crystal	space group	system	method	remark	result
In-Ga-Zn oxide (amorphous, 3:2:1 metal atomic ratio)	-	O atom (bonded to 1 In, 1 Ga and 1 Zn; 3.98 Å from the defect) at an O vacancy holding two H (charge 0; as two H on metals; the missing O was bonded to 2 In, 1 Ga and 1 Zn; nearest metals Zn at 1.7 Å, Ga at 2.0 Å, In at 2.8 Å, In at 2.8 Å and In at 3.2 Å)	r²SCAN	not checked against measurements; a learned potential made the glass; includes a lasting rearrangement of the glass; with the core hole its sign may differ	initial-state O 1s binding-energy shift (relative to its element's mean in the defect-free film) 0.03 eV; initial-state O 1s binding-energy shift (relative to the same atom without the defect) 0.21 eV
alpha-quartz GeO2	P3121, No. 152	H_{i}-V_{Ge} associate, charge 0, spin 1/2, about C1 symmetry, nucleus: O with 1 O at 1.45 Å and 1 Ge at 1.81 Å, part of the defect, 2.93 Å from the atom with the most spin	DD-PBE0 on HSE06 geometries	-	isotropic ¹⁷O hyperfine coupling a -0.49 MHz; axial ¹⁷O hyperfine coupling b (A∥ = a + 2b) -0.59 MHz; quadrupole coupling eQVzz/h of ¹⁷O -18.4 MHz; net spin on the atom (in its Voronoi cell) 0.001 electrons
TiSi2	Cmcm	Rh migration by the vacancy mechanism, on Si's site, paired with a vacancy of Si, axes a < c < b	r²SCAN	not checked against measurements; activation energies built on it missed their lab check	migration barrier (within the (010) plane) 1.18 eV; upper bound on the migration barrier (in all three dimensions) 2.55 eV; top of the highest hop in which the guest moves (above the lowest guest-vacancy pair) 1.18 eV
bare monoclinic HfO2(-111)	-	Sn atom (in C6H18N3Sn; bonded to 3 N, and to 2 O of the surface) of the adsorbed product of the step Sn(NMe2)4 → Sn(NMe2)3* + NMe2*, coverage 0.76 per nm²	r²SCAN on r²SCAN+rVV10 geometries	the product may have lower forms	Bader charge of Sn (ground state) 2.19 e; Bader charge of Sn (with the core hole, counting its charge) 2.38 e; adsorbate's gain of Bader electrons with the core hole (which overstates the charge transfer) 0.30
the gas-phase ligand exchange RhCl(CO)2 + In(CH3)3 → Rh(CH3)(CO)2 + In(CH3)2Cl	-	-	ωB97X-D3(BJ)	-	Rh-Cl distance (reacting bond in the first reactant) 2.24 Å; Rh-Cl Mayer bond order (reacting bond in the first reactant) 0.84; Hirshfeld charge on the Rh in the first reactant 0.27 e; In-C distance (reacting bond in the second reactant) 2.15 Å; In-C Mayer bond order (reacting bond in the second reactant) 1.03; Hirshfeld charge on the In in the second reactant 0.60 e
reaction Rh(C2H4)2(acac)* → Rh(CH3C(O)CHC(CH2)O)(C2H4)2* + H* on Rh(111) precovered with 15.9 Zn per nm²	-	1.57 nm² cell, acac: acetylacetonate	r²SCAN+rVV10//rev-vdW-DF2	the same calculation in rev-vdW-DF2 missed its lab check on clean surfaces' barriers; the slab's lower magnetic state isn't used	activation barrier from the adsorbed reactant 1.31 eV; energy of the transition state relative to the gas-phase reactant 0.31 eV
substitutional Sn impurity at a lattice site 2.2 Å beneath the (0001) surface of Ti	-	-	BEEF-vdW on rescaled rev-vdW-DF2 geometries	the same calculation in rev-vdW-DF2 missed its lab check on pure metals; magnetic, but relaxed without spin	substitution energy (Sn taken from solid α-Sn, Ti returned to solid Ti) -0.55 eV
tetragonal ZrSiO4	I41/amd, No. 141	V_{O}-V_{O} associate, charge -1, spin 1/2, about C2 symmetry, nucleus: Zr with 6 O at 2.23 to 2.32 Å, with the most spin	DD-PBE0 on HSE06 geometries	this charge is never the stable one	net spin on the atom (in its Voronoi cell) 0.745 electrons
the reaction H2* → 2 H* on Si-terminated TaSi2(10-12) precovered with 5.2 Cl per nm²	-	1.53 nm² cell	rev-vdW-DF2	this method missed its lab check on clean surfaces' barriers; the clean surface's value is doubtful; it binds differently on the clean surface	energy of the transition state less that on the clean surface, both relative to the gas -0.33 eV
uncovered (110) surface of SnO2 with the rutile structure	-	ordered monolayer of the phosphonic acid C6H6F9O3P (R-PO(OH)2 → RPO3H* + H*, R = 1H,1H,2H,2H-perfluorohexyl, H* on a surface anion)	BEEF-vdW on rev-vdW-DF2 geometries	not checked against measurements; sensitive to the slab's thickness; a small difference, which magnifies errors; at one density or more, protons moved, so the layer isn't quite the equation's product	reaction energy per added molecule (on going from 1.86 to 2.33 per nm², negative if favourable) -3.2 eV
beta-Si3N4	-	Nb_{Si}, charge -1, spin 1, about Cs symmetry, nucleus: Nb with 5 N at 1.96 to 2.60 Å, part of the defect and with the most spin	DD-PBE0 on HSE06 geometries	transition-metal guests' couplings missed their lab check; the orbital term is left out, and may be large	axial ⁹³Nb hyperfine coupling b (A∥ = a + 2b) 34.0 MHz
A-La2O3	-	V_{O}-F_{O} associate, charge -2, spin 3/2, on the O site with 6 La at a mean 2.73 Å and the O site with 4 La at a mean 2.39 Å, about Cs symmetry, nucleus: La with 6 O at 2.31 to 2.73 Å and 1 F at 2.96 Å, 3.83 Å from the atom with the most spin	DD-PBE0 on HSE06 geometries	the ground state is unsure	net spin on the atom (in its Voronoi cell) 0.164 electrons